Simulation summary

| Formula | Symmetry | Functional | Debye velocity vD [km s⁻¹] | Fastest elastic wave speed in any crystal direction [km s⁻¹] | Minimum sound velocity over all directions [km s⁻¹] | Polycrystalline specific acoustic impedance ρv_L [MRayl] | Amorphous limit of the lattice thermal conductivity at 300 K from the Cahill model [W/mK] |
|---|---|---|---|---|---|---|---|
| NaTaN2 | R-3m | DFT-r2SCAN | 3.83 | 7.43 | 2.67 | 48.4 | 1.19 |
| RaThO3 | P4/mbm | DFT-r2SCAN | 2.79 | 5.16 | 2.26 | 40.6 | 0.70 |
| Bi₂AuGeSe₅ | P2/m | r²SCAN+rVV10 | 1.76 | 3.63 | 1.28 | 21.6 | 0.38 |
| SrLaBr₅ | P2₁/c | DFT-r2SCAN | 1.85 | 3.47 | 1.22 | 14.8 | 0.35 |